Calculated properties

ordered CaAuIn1.5Ga0.5 (Cm) by r2SCAN => theoretical band gap 0.00 eV
MgPb2O2Cl2 (C2/m) by HSE06 => theoretical band gap 3.65 eV
PdAgNa2F6 (P1) by HSE06 => theoretical band gap 1.63 eV
C12H10O2 (P21/c) by HSE06 => theoretical band gap 3.27 eV
RaTl2O2 (R-3m) by HSE06 => theoretical band gap 2.02 eV
Ca3SbO6 (C2/m) by HSE06 => theoretical band gap 0.00 eV
Cs4H2S (I-42d) by r2SCAN+rVV10 => theoretical band gap 3.00 eV
LiEuTbS3 (C2/m) by HSE06 (remark: 4f levels left out) => theoretical band gap 0.82 eV
CaF2 (P-62m) by HSE06 => theoretical band gap 9.37 eV; vs experiment: CaF2 (Fm-3m): band gap = 12.1 eV (bulk)
VHfTe4 (P2/m) by r2SCAN+rVV10 => theoretical band gap 0.00 eV
MnLi3N2 (Cmcm) by r2SCAN => theoretical band gap 0.00 eV
MgPt2Cu (Cmmm) by r2SCAN => theoretical band gap 0.00 eV
SrBaPH (Amm2) by HSE06 => theoretical band gap 1.83 eV
Au4Fr3 (Cmcm) by r2SCAN => theoretical band gap 0.00 eV
Sr2La2Cr3MoO12 (C2/m) by HSE06 => theoretical band gap 1.43 eV
C12H11ClN4O4 (P-1) by HSE06 => theoretical band gap 2.79 eV